Simulation summary

With PBE, we obtain for a two-dimensional crystal of BiAsSe2Te (biaxially strained in plane by +1%) a conduction-band effective mass of 0.09 mₑ.
Calculations on monoclinic In6Ga2Te3Se5 [Pm] (-2% isotropic strain within the (001) plane) with HSE06@PBE yield a calculated minimum vertical band gap of 0.964 eV.
With PBE+D3(BJ), we obtain for hexagonal BiTeCl (bismuth tellurium chloride) [P6_3mc] (+1.5% isotropic strain within the (0001) plane) an atomic volume of 32.8 Å³/atom.
With PBEsol, we obtain for orthorhombic Pb3HfNb2O9 [Cmmm] (-1% isotropic strain within the (001) plane) an atomic volume of 13.2 Å³/atom.
With PBE, we obtain for monoclinic CoPdGeSi [Pm] an atomic volume of 14.1 Å³/atom.
Calculations on tetragonal K2NaMnF6 [I4/mmm] (+2.4% isotropic strain within the (001) plane) with MACE-MPA-0 (machine-learned potential) yield an atomic volume of 16.0 Å³/atom.
With LDA, we obtain for tetragonal CoNi4Si10 [I4/mmm] (-1% isotropic strain within the (001) plane) a mean density of states in a window of roughly ±0.4 eV centred on EF of 0.250 states/eV per atom.
Calculations on cubic Ag (metallic silver) [Fm-3m] with PBEsol yield a mean density of states in a window of roughly ±0.2 eV centred on EF of 0.276 states/eV per atom and an average electron speed at the Fermi level of 13.87 10⁵ m/s.